{"compound": "cadmoselite (cadmium selenide)", "system": "interstitial Ni (Niᵢ), each chemical potential set to the energy per atom of the pure element", "method": "rev-vdW-DF2 with HSE06 band edges", "remark": "a lower state may be missing; not checked against measurements", "formation energy with the Fermi level at midgap [eV]": 1.40, "most stable charge state with the Fermi level at midgap [e]": 1}
{"compound": "zinc-blende boron phosphide", "space_group": "F-43m", "system": "Sn at the P position (Sn_{P}), each chemical potential set to the energy per atom of the pure element", "method": "rev-vdW-DF2 with HSE06 band edges", "remark": "not checked against measurements", "formation energy with the Fermi level at midgap [eV]": 3.54, "most stable charge state with the Fermi level at midgap [e]": -1}